Calculated properties

[PBEsol] Si: the Si(001) surface with 6 O added, structure 4a42e1: energy relative to the initial configuration = -0.09 eV
[PBEsol] HfO2: monoclinic HfO2 with 3 H added, in charge state +1, structure 62d794: energy relative to the initial configuration = -0.92 eV